SiC: 4H-SiC with 2 N and 1 O added, and 1 C and 1 Si removed, in charge state −1, structure 45a6e5 by PBEsol -> energy relative to the starting structure -0.30 eV
B3 AlSb by r2SCAN+D4 -> volumetric mass density 4.23 g/cm³; vs experiment: density = 4.26 g/cm³ (cubic, 298 K)